{"formula": "ZrNbW2N4", "sg": "P-6m2", "case": "(11-20) surface, 7.3 Å film", "xc": "vdW-DF-cx", "mean density of states in a window of roughly ±0.2 eV centred on E_F [states/eV per atom]": 0.531}
{"formula": "tetragonal Al2Mo2Ti", "sg": "#127", "xc": "TM", "mean density of states in a window of roughly ±0.2 eV centred on E_F [states/eV per atom]": 0.359}